Simulation summary

crystal & symmetry & system & functional & result \\
\hline
arsenopyrite (iron sulfarsenide) & - & - & LDA & electron band mass 2.69 m_0 \\
Mo3Ag & P2/m & -1.5% uniaxial strain along [100] & PET-MAD-S 1.6 (machine-learned potential) & strain energy 1.999 meV atom⁻¹; uniaxial stress σ (positive in tension) -2.696 GPa \\